DFT results

With HSE, we obtain for RhPt2 [I4/mmm] a density of electronic states g(E) within roughly 0.4 eV on either side of the Fermi level of 1.151 states/eV per atom.
Calculations on a neutral C vacancy defect (site 3 of 3) in Zr2Ti3C5 [R-3m] (supercell of 40 atoms) with HSE03 yield a density of electronic states g(E) within roughly 0.4 eV on either side of the Fermi level of 0.157 states/eV per atom.
Calculations on a Sn substitutional on Al in Mg3Pt3Al2 [P63/mcm] (1 of 8 replaced) with GGA-PBEsol yield a density of electronic states g(E) within roughly 0.4 eV on either side of the Fermi level of 0.340 states/eV per atom.
Calculations on a neutral Ta vacancy defect (6-fold site) in Ta2W2S7Te [P1] (supercell of 24 atoms) with rVV10 (remark: doubtful: it relaxed to a cell whose proportions differ from the given one's by over 8%) yield a density of electronic states g(E) within roughly 0.4 eV on either side of the Fermi level of 0.450 states/eV per atom.
With rev-vdW-DF2, we obtain for Y4AlFe3I4 [Cm] a density of electronic states g(E) within roughly 0.4 eV on either side of the Fermi level of 0.634 states/eV per atom and a mixing enthalpy with respect to P-3m1 YAlI and P-3m1 YFeI of 8.730 meV/atom.
Calculations on Hf3VC2As2 [P3m1] with DFT-LDA yield a density of electronic states g(E) within roughly 0.4 eV on either side of the Fermi level of 0.472 states/eV per atom.
With BEEF-vdW, we obtain for A15 Nb3Ge a density of electronic states g(E) within roughly 0.4 eV on either side of the Fermi level of 1.112 states/eV per atom.
Calculations on a neutral Rh vacancy defect in MgRh2Si [Fm-3m] (supercell of 32 atoms) with DFT-LDA yield a density of electronic states g(E) within roughly 0.4 eV on either side of the Fermi level of 0.320 states/eV per atom.
Calculations on a neutral Si vacancy defect (site 2 of 5) in Sn2Si5C4Ge3 [P1] (supercell of 28 atoms) with MS0 yield a density of electronic states g(E) within roughly 0.4 eV on either side of the Fermi level of 0.112 states/eV per atom.
With GGA-PBEsol, we obtain for CdIn8 [I4/mmm] a density of electronic states g(E) within roughly 0.4 eV on either side of the Fermi level of 0.425 states/eV per atom.
Calculations on a P substitutional on S (site 2 of 2) in Cu2HgSnS3Te [Cm] (1 of 12 replaced) with GGA-PBEsol yield a density of electronic states g(E) within roughly 0.4 eV on either side of the Fermi level of 0.278 states/eV per atom.
With GGA-PBEsol, we obtain for In2VFCl4 [P4/mmm] a density of electronic states g(E) within roughly 0.4 eV on either side of the Fermi level of 0.364 states/eV per atom, a DOS spin polarization near EF of 99.53 % and a largest atomic spin magnetic moment of 1.870 μB.